Simulation summary

According to HSE06 on r2SCAN geometries, an O atom (bonded to 1 In and 3 Zn at 1.92 to 2.20 Å) (the lower in coupling of 2 such) in amorphous In-Zn mixed oxide with a molar In-to-Zn ratio of 1:3 (quenched sample no. 3, free of defects) (remark: such values missed their lab check; a learned potential made the glass) has a C_Q (e²qQ/h) of ¹⁷O of 2.15 MHz.
At the LAK on r2SCAN geometries level, an O atom (bonded to 1 In, 1 Ga and 2 Zn at 1.93 to 2.20 Å) in amorphous In-Ga-Zn oxide (In:Ga:Zn = 3:1:1) (defect-free, quenched sample 2) (remark: such values missed their lab check; a learned potential made the glass) shows a C_Q (e²qQ/h) of ¹⁷O of -1.18 MHz.
At the LAK on r2SCAN geometries level, an O atom (bonded to 2 In and 2 Zn; 3.36 Å from the defect) at an O vacancy (charge +2; the missing O was bonded to 2 In and 2 Zn; nearest metals Zn at 2.3 Å, In at 2.6 Å, Zn at 2.8 Å, In at 2.8 Å and Ga at 3.1 Å) in amorphous In-Ga-Zn-O (In:Ga:Zn = 5:1:3) (remark: such values missed their lab check; a learned potential made the glass; includes a lasting rearrangement of the glass) shows a C_Q (e²qQ/h) of ¹⁷O of 2.56 MHz.
According to HSE06 on r2SCAN geometries, an O atom (bonded to 1 In, 1 Ga and 2 Zn; to 1 In, 1 Ga and 1 Zn without the defect; 3.52 Å from the defect) at interstitial H (charge +1; as a hydroxyl; nearest metals Ga at 2.3 Å, Ga at 2.5 Å, Zn at 2.7 Å, Ga at 3.3 Å and In at 3.3 Å) in amorphous In-Ga-Zn-O (In:Ga:Zn = 2:1:2) (remark: such values missed their lab check; a learned potential made the glass; includes a lasting rearrangement of the glass) has a C_Q (e²qQ/h) of ¹⁷O of -2.41 MHz.
According to r2SCAN meta-GGA, an O atom (bonded to 1 In, 1 Ga and 1 Zn; to 1 In, 2 Ga and 1 Zn without the defect; 2.93 Å from the defect) at interstitial H (charge -1; as H on metal; nearest metals Zn at 1.6 Å, Ga at 1.8 Å, Ga at 2.7 Å, Ga at 3.4 Å and Ga at 3.4 Å) in amorphous In-Ga-Zn-O (In:Ga:Zn = 1:4:1) (remark: such values missed their lab check; a learned potential made the glass; usually not the lowest form at this charge) has a C_Q (e²qQ/h) of ¹⁷O of -3.74 MHz and an electric field gradient asymmetry parameter of 0.83.
At the LAK on r2SCAN geometries level, an O atom (bonded to 1 In, 1 Ga and 2 Zn at 1.91 to 2.11 Å) in amorphous In-Ga-Zn-O (In:Ga:Zn = 3:1:2) (quenched sample no. 1, free of defects) (remark: such values missed their lab check; a learned potential made the glass) shows a C_Q (e²qQ/h) of ¹⁷O of 1.56 MHz.
According to r2SCAN meta-GGA, an O atom (bonded to 1 In, 1 Ga and 1 Zn; 3.93 Å from the defect) at interstitial H (charge -1; as a hydroxyl; nearest metals Zn at 2.4 Å, Zn at 2.4 Å, Zn at 2.6 Å, Ga at 2.7 Å and Ga at 2.8 Å) in amorphous In-Ga-Zn oxide (In:Ga:Zn = 1:3:6) (remark: such values missed their lab check; a learned potential made the glass; metals trap two of the electrons, and in HSE06 such forms are almost never as stable as charge +1; includes a lasting rearrangement of the glass) has a C_Q (e²qQ/h) of ¹⁷O of 5.22 MHz and an electric field gradient asymmetry parameter of 0.41.
At the HSE06 on r2SCAN geometries level, an O atom (bonded to 1 Ga and 2 Zn at 1.83 to 1.98 Å) in InGaZnO4 in the amorphous phase (quenched sample no. 7, free of defects) (remark: such values missed their lab check; a learned potential made the glass) shows a C_Q (e²qQ/h) of ¹⁷O of 2.72 MHz.
According to LAK on r2SCAN geometries, an O atom (bonded to 1 In, 1 Ga and 1 Zn at 1.84 to 2.05 Å) (the higher in coupling of 2 such) in amorphous In-Ga-Zn-O (In:Ga:Zn = 2:2:1) (quenched sample no. 6, free of defects) (remark: such values missed their lab check; a learned potential made the glass) has a C_Q (e²qQ/h) of ¹⁷O of 5.10 MHz.
According to LAK on r2SCAN geometries, an O atom (bonded to 3 In and 1 Zn at 2.03 to 2.24 Å) in amorphous In-Zn mixed oxide with a molar In-to-Zn ratio of 2:1 (quenched sample no. 2, free of defects) (remark: such values missed their lab check; a learned potential made the glass) has a C_Q (e²qQ/h) of ¹⁷O of -1.78 MHz.
At the r2SCAN meta-GGA level, an O atom (bonded to 3 In; 3.19 Å from the defect) at an O vacancy holding one H (charge +1; as H on metal; the missing O was bonded to 3 In and 1 Zn; nearest metals In at 2.1 Å, In at 2.2 Å, Zn at 2.4 Å, In at 2.8 Å and In at 3.4 Å) in amorphous In-Ga-Zn-O (In:Ga:Zn = 10:1:1) (remark: such values missed their lab check; a learned potential made the glass) shows a C_Q (e²qQ/h) of ¹⁷O of 4.93 MHz and an electric field gradient asymmetry parameter of 0.41.
At the HSE06 on r2SCAN geometries level, an O atom (neighbours Ga at 1.85 Å (which has 3 O), Ga at 1.90 Å (4 O), In at 2.14 Å (5 O); 2.93 Å from the defect) at an O vacancy holding one H (charge -1; as H on metal; the missing O was bonded to 1 Ga and 3 Zn; nearest metals Ga at 1.7 Å, Zn at 2.0 Å, Zn at 2.5 Å, Zn at 2.6 Å and Zn at 3.3 Å) in amorphous In-Ga-Zn-O (In:Ga:Zn = 1:1:4) (remark: such values missed their lab check; a learned potential made the glass; it may ionize in a larger cell; metals trap two of the electrons, and in HSE06 such forms are almost never as stable as charge +1; includes a lasting rearrangement of the glass) shows a C_Q (e²qQ/h) of ¹⁷O of 5.32 MHz and an electric field gradient asymmetry parameter of 0.40.